According to HSE06 on r2SCAN geometries, an O atom (neighbours Ga at 1.87 Å (which has 4 O), Zn at 1.88 Å (4 O), In at 2.07 Å (3 O); 3.45 Å from the defect) at an O vacancy holding one H (charge 0; as H on metal; the missing O was bonded to 2 Ga and 2 Zn; nearest metals Ga at 1.7 Å, Zn at 2.5 Å, Ga at 2.9 Å, In at 3.3 Å and Zn at 3.5 Å) in reduced-density amorphous InGaZnO₄ (ρ = 5.24 g cm⁻³) (remark: a learned potential made the glass; this form is never the stable one in HSE06) has an atomic s spin population ρs in the PAW sphere of 0.006 electrons and an atomic p spin population (PAW sphere) of 0.048 electrons.